Calculated properties

r2SCAN meta-GGA gives Co diffusion along the symmetric tilt grain boundary of hcp Ru with boundary plane (11-24) and tilt axis [1-100] (remark: this method missed its lab check) a migration barrier of the Co_Ru–V_Ru complex in the [1-100] direction of 1.91 eV, a migration barrier of the Co_Ru–V_Ru complex in the [22-4-3] direction of 1.60 eV, an Em of the Co interstitial/interstitialcy along [1-100] of 2.23 eV and an Em of the Co interstitial/interstitialcy along [22-4-3] of 1.92 eV.